r²SCAN+D3(BJ) run on Sn2PtS6 (C2/m), two-dimensional structure, layer count 2 finished: orientationally averaged effective hole mass (harmonic average) = 0.508 m_e
optB88-vdW run on Hg2Zn3S4Se (I-4m2) finished: calculated largest energy gap near the Fermi level = 0.709 eV, calculated energy gap between occupied and unoccupied states = 0.709 eV